wurtzite AlN co-doped with Ca (16.7% of cation sites) and Hf (16.7% of cation sites), (0001) film, +2% biaxial strain, Al32Ca8Hf8N48 SQS cell, homogeneous polarization switching via the h-BN-like structure | r²SCAN (remark: not checked against measurements) | activation barrier for ferroelectric switching 209.0 meV per formula unit | energy difference between the reversed and initial states at fixed dopant positions -15.2 meV per formula unit | c-axis spontaneous polarization, half the polarization change on switching 101.2 μC/cm2